First-principles data

Calculations on a Ga atom (bonded to 4 O; 3.18 Å from the defect) at an O vacancy holding one H (charge +1; as H on metal; the missing O was bonded to 2 Ga and 1 Zn; nearest metals Zn at 2.2 Å, Ga at 2.2 Å, Ga at 2.4 Å, Zn at 2.8 Å and Ga at 3.2 Å) in InGaZnO4 in the amorphous phase with DFT-r2SCAN (remark: not checked against measurements; a learned potential made the glass; without the cell's charged background, about 0.2 eV higher per unit of positive charge; with the core hole its sign may differ) yield an initial-state Ga 1s binding-energy shift (relative to its element's mean in the defect-free film) of 0.01 eV and an initial-state Ga 1s binding-energy shift (relative to the same atom without the defect) of 0.02 eV.